{"compound": "La₈V₇TcO₃₂", "space_group": "#1", "method": "HSE06", "energy of formation [eV/atom]": -3.0}
{"compound": "Cu₂GaTe₃", "space_group": "#9", "method": "r2SCAN", "energy of formation [eV/atom]": -0.3}
{"compound": "CaPb₇Al₁₆Te₃₂", "space_group": "#97", "method": "HSEsol", "energy of formation [eV/atom]": -0.6}
{"compound": "Zr₈N₅", "space_group": "#115", "method": "r2SCAN", "energy of formation [eV/atom]": -1.5}
{"compound": "RhBe", "space_group": "Pm-3m", "method": "r2SCAN", "energy of formation [eV/atom]": -0.6}
{"compound": "TmTe₅", "space_group": "#63", "method": "r²SCAN+rVV10", "energy of formation [eV/atom]": -0.6}
{"compound": "ordered CdTe₀.₅Se₀.₅", "space_group": "#122", "method": "r²SCAN+rVV10", "energy of formation [eV/atom]": -0.6}
{"compound": "Ni₅SbSe₂", "space_group": "#139", "system": "no spin", "method": "r²SCAN+rVV10", "energy of formation [eV/atom]": -0.3}
{"compound": "InCrO₃", "space_group": "#148", "method": "r2SCAN", "energy of formation [eV/atom]": -2.1}
{"compound": "NbNiP", "space_group": "#62", "method": "r2SCAN", "energy of formation [eV/atom]": -0.9}
{"compound": "PrAlTeO₆", "space_group": "#163", "method": "r2SCAN", "energy of formation [eV/atom]": -2.5}
{"compound": "ZrSnO₄", "space_group": "#65", "method": "r2SCAN", "energy of formation [eV/atom]": -2.8}
{"compound": "GeSb₂Te₄", "space_group": "#160", "method": "vdW-DF-cx", "energy of formation [eV/atom]": -0.1, "experimental value": "GeSb2Te4 (phase not stated): formation enthalpy = -92 kJ/mol"}
{"compound": "CrCo₆Ga₅", "space_group": "#65", "method": "r2SCAN", "energy of formation [eV/atom]": -0.1}
{"compound": "Cs2MnS2", "space_group": "Ibam", "method": "r2SCAN", "energy of formation [eV/atom]": -1.3}
{"compound": "Ca₂Rh₁₂Sb₇", "space_group": "#174", "method": "r2SCAN", "energy of formation [eV/atom]": -0.6}
{"compound": "Cu₂SiSe₃", "space_group": "#44", "method": "r²SCAN+rVV10", "energy of formation [eV/atom]": -0.3}
{"compound": "BeGeN2", "space_group": "Pna21", "method": "r2SCAN", "energy of formation [eV/atom]": -0.7}
{"compound": "pyrochlore Tb₂Sn₂O₇", "method": "r2SCAN", "energy of formation [eV/atom]": -2.9}
{"compound": "CaIrF₆", "space_group": "#148", "method": "r2SCAN", "energy of formation [eV/atom]": -2.6}
{"compound": "YZrN₂", "space_group": "#166", "method": "r2SCAN", "energy of formation [eV/atom]": -2.0}
{"compound": "Cu₂ZnSiTeS₃", "space_group": "#1", "method": "r²SCAN+rVV10", "energy of formation [eV/atom]": -0.5}
{"compound": "EuAuIn₂", "space_group": "#63", "method": "r2SCAN", "energy of formation [eV/atom]": -0.7}
{"compound": "U3Co2Ni4", "space_group": "P-1", "method": "r2SCAN", "energy of formation [eV/atom]": -0.2}